DFT results

| crystal | space group | system | theory | remark | result |
|---|---|---|---|---|---|
| (101)-oriented alpha-cristobalite SiO2 with 4.9 Q3 Si-OH surface sites per nm² | - | band of the C-H stretch of CH bonded to two C and Hf (8 modes per cell) at the reacting site after the step O-H* + Hf(MeCp)2Me(OMe) → O-Hf(MeCp)2Me* + MeOH, 1.6 nm² per periodic cell | r2SCAN+rVV10 | such values missed their lab check in r2SCAN+rVV10; the product may have lower forms | mean harmonic wavenumber weighted by IR intensity 3220 cm⁻¹; anharmonic frequency (Morse estimate) 3095 cm⁻¹; ν̃_harm with H replaced by ²H 2387 cm⁻¹ |
| dimerized Si(100) slab (2×1 reconstruction, one terminal H per dimer atom) | - | band of the C-C stretch of CH bonded to two C (mixed with the bend of CH bonded to two C; the highest in wavenumber of 3 such; one mode per cell) at the reacting site after the step Si-H* + CoCp2 → Si-C5H5* + CoH(C5H5), 1.2 nm² per periodic cell | PBEsol | the product may have lower forms | wave number (harmonic) 1541 cm⁻¹ |
| cubic boron arsenide | F-43m, #216 | C_As-H_i pair, charge 0, C3v symmetry, local vibrational mode: the 8th highest of 9, 2-fold degenerate, in a phonon gap | r2SCAN | its lab check passed, but had no case like this | wave number within the harmonic approximation 425 cm⁻¹; harmonic wavenumber with deuterium substituted for the hydrogen atom of the defect 413 cm⁻¹; harmonic vibrational wavenumber after ¹²C → ¹³C isotopic substitution of the defect's C 419 cm⁻¹ |
| amorphous InGaZnO4 surface model (OH coverage = 6.9 nm⁻²) | - | band of the O-H stretch of weakly hydrogen-bonded OH bonded to two Zn (one mode per cell) at the reacting site after the step O-H* + MoO2Cl2 → O-MoO2Cl* + HCl, 1.2 nm² per periodic cell | PBEsol | such values missed their lab check in r2SCAN+rVV10; one small patch, and a learned potential made the glass; the product may have lower forms | wave number (harmonic) 3557 cm⁻¹ |
| β-Si3N4(0001) (NH2: 6.0 nm⁻², NH: 6.0 nm⁻²) | - | band of the antisymmetric N-H stretch of NH2 bonded to Hf (one mode per cell) at the reacting site before the step N-Hf(NH2)(NEtMe)2* + NH3 → N-Hf(NH2)2(NEtMe)* + HNEtMe (earlier: Hf(NEtMe)4 binds at N-H and loses NEtMe as HNEtMe, then NH3 replaces the grafted group's NEtMe with NH2, releasing HNEtMe), 1.5 nm² per periodic cell | rev-vdW-DF2 | such values missed their lab check in r2SCAN+rVV10 | wave number (harmonic) 3456 cm⁻¹ |
| clean α-Al2O3(0001) surface | - | band of the C-H stretch of CH3 bonded to N (the lower in wavenumber of 2 such; 4 modes per cell) at the reacting site after the step SiMe2(NMe2)2 → SiMe2(NMe2)* + NMe2*, 1.4 nm² per periodic cell | r2SCAN+rVV10 | such values missed their lab check in r2SCAN+rVV10; other bonds also changed, which the equation doesn't show; the product may have lower forms | mean harmonic wavenumber weighted by IR intensity 2881 cm⁻¹; anharmonic frequency (Morse estimate) 2752 cm⁻¹; ν̃_harm with H replaced by ²H 2100 cm⁻¹ |
| hexagonal gallium nitride | - | P_N-Ga_i pair, charge +3, Cs symmetry, local vibrational mode: the 3rd highest of 3, in a phonon gap | HSE06 at r2SCAN's lattice | its lab check passed, but had no case like this | wave number within the harmonic approximation 413 cm⁻¹ |
| hydroxylated (-111) face of monoclinic-phase HfO2 with singly coordinated OH at 2.3 nm⁻² and bridging OH at 2.3 nm⁻² | - | band of the C-C stretch of CH3 bonded to C (mixed with the rock of CH3 bonded to C; skeletal bend at S bonded to C and two Hf; the higher in wavenumber of 2 such; one mode per cell) at the reacting site after the step OH* + EtSH → SEt* + H2O, 1.3 nm² per periodic cell | rev-vdW-DF2 | such values missed their lab check in r2SCAN+rVV10; the product may have lower forms | wave number (harmonic) 1036 cm⁻¹ |
| pristine Mo(110) slab | - | band of the Si-H stretch of SiH bonded to three Mo (one mode per cell) at the reacting site after the step SiH4 → SiH3* + H*, 1.1 nm² per periodic cell | rev-vdW-DF2 | such values missed their lab check in r2SCAN+rVV10; the product may have lower forms | wave number (harmonic) 2123 cm⁻¹ |
| wurtzite AlN | P63mc | B on Al's site next to Ca on Al's site, charge +1, C1 symmetry, local vibrational mode: the 2nd highest of 2 | PBEsol at r2SCAN's lattice | may lie within the host's longitudinal optical band | wave number within the harmonic approximation 949 cm⁻¹ |
| Si0.5Ge0.5(100)-(2×1) with the single dangling bond of every dimer atom passivated by H | - | band of the antisymmetric deformation of CH3 bonded to N (the lower in wavenumber of 2 such; 2 modes per cell) at the reacting site after the step Si-H* + Hf(NEtMe)4 → Si-Hf(NEtMe)3* + HNEtMe, 1.2 nm² per periodic cell | rev-vdW-DF2 | one random arrangement of the alloy; the product may have lower forms | mean harmonic wavenumber weighted by IR intensity 1391 cm⁻¹ |